According to r²SCAN, Pb2NiWO6 [Fm-3m] (-2% uniaxial strain along [001]) has an orientationally averaged effective hole mass (harmonic average) of 0.696 m0, a largest local spin magnetic moment μ_spin of 1.697 μB, a strain energy of 2.856 meV per atom and a σ (uniaxial, tension positive) of -3.606 GPa.

At the GGA-PBE level, AlInS₃ [P6₃/mmc, No. 194] shows an orientationally averaged effective hole mass (harmonic average) of 0.810 m0.

At the mBJ level, LiNaS₄Y₂ [Cm, No. 8] shows an orientationally averaged effective hole mass (harmonic average) of 0.775 m0.

According to GGA-PBEsol, AlBi₂O₆Sc [R3, No. 146] (remark: doubtful) has an orientationally averaged effective hole mass (harmonic average) of 1.691 m0.

According to PBE+D3(BJ), S₃TeZn₄ [Cm, No. 8] (remark: doubtful) has an orientationally averaged effective hole mass (harmonic average) of 0.331 m0.

According to GGA-PBE, C₂SiTi [P3m1, No. 156] has an orientationally averaged effective hole mass (harmonic average) of 0.703 m0, a Voigt–Reuss–Hill shear modulus of 82.36 GPa, a modulus of elasticity (Hill average) of 214.7 GPa, an elastic tensor component C11 of 334.9 GPa and an elastic tensor component C12 of 104.3 GPa.

At the PBE+D4 level, high tridymite (O₂Si) ((11-20) biaxial strain, ε = -3%) (remark: doubtful) shows an orientationally averaged effective hole mass (harmonic average) of 1.488 m0.

At the GGA-PBE level, CFKO₃Sr [P-6m2, No. 187] (remark: doubtful) shows an orientationally averaged effective hole mass (harmonic average) of 2.003 m0.

According to GGA-PBE, LaO₆ScY₂ [P3m1, No. 156] (remark: doubtful) has an orientationally averaged effective hole mass (harmonic average) of 1.520 m0.

At the GGA-PBE level, GeSi9 [I-4] shows an orientationally averaged effective hole mass (harmonic average) of 0.209 m0, a Voigt–Reuss–Hill shear modulus of 61.39 GPa, a modulus of elasticity (Hill average) of 148.8 GPa, an elastic tensor component C11 of 158.2 GPa and an elastic tensor component C12 of 45.09 GPa.

At the GGA-PBEsol level, NaCrSe2 [R-3m] (remark: doubtful) shows an orientationally averaged effective hole mass (harmonic average) of 2.943 m0.

According to GGA-PBE, Sc3Y2Al3N8 [Cm] has an orientationally averaged effective hole mass (harmonic average) of 2.536 m0.

At the PBE+D3(BJ) level, Cl₈I₃Sb [P-1, No. 2] (+0.5% strain applied along the [100] axis) (remark: doubtful) shows an orientationally averaged effective hole mass (harmonic average) of 3.118 m0.

According to LDA, orthorhombic N₂SiZn [Pna2₁, No. 33] (at 10 GPa) (remark: doubtful) has an orientationally averaged effective hole mass (harmonic average) of 1.105 m0.

According to GGA-PBEsol, Al₂O₆SnSr [I-42m, No. 121] has an orientationally averaged effective hole mass (harmonic average) of 1.145 m0.

At the PW91 level, AlBiO₃ [R3m, No. 160] shows an orientationally averaged effective hole mass (harmonic average) of 1.415 m0.

According to GGA-PBEsol, O₈Si₃Sn [P2/m, No. 10] ((001) biaxial strain, ε = -0.8%) has an orientationally averaged effective hole mass (harmonic average) of 1.368 m0, a strain energy of 1.651 meV per atom and a mean in-plane normal stress in the tension-positive convention of -3.417 GPa.

At the LDA level, As₂Se₃ [C2/m, No. 12] (+1% strain applied along the [001] axis) (remark: doubtful: the k-points may have missed a band edge, or a crossing of bands) shows an orientationally averaged effective hole mass (harmonic average) of 0.203 m0.

At the GGA-PBE level, ScIn2GaO6 [R-3] (R-3 order with 100% unlike pairs) (remark: doubtful) shows an orientationally averaged effective hole mass (harmonic average) of 1.966 m0.

At the rev-vdW-DF2 level, PbZrO3 [P4mm] (-1% biaxial strain in the (001) plane) shows an orientationally averaged effective hole mass (harmonic average) of 0.529 m0.

According to LDA+SOC, a sheet of S₃SeZr₂ (under an in-plane biaxial strain of +0.8%) (remark: doubtful) has an orientationally averaged effective hole mass (harmonic average) of 1.392 m0.

At the LAK level, alpha-HNaO [Cmcm, No. 63] (-1.5% strain applied along the [100] axis) (remark: doubtful) shows an orientationally averaged effective hole mass (harmonic average) of 2.172 m0.

According to GGA-PBE, AlAs₈Ga₄In₃ [Pm, No. 6] (lattice parameters set to In₃Ga₄AlP₈ values) has an orientationally averaged effective hole mass (harmonic average) of 0.106 m0.

At the GGA-PBE level, rocksalt BrK (at 3 GPa) shows an orientationally averaged effective hole mass (harmonic average) of 1.128 m0.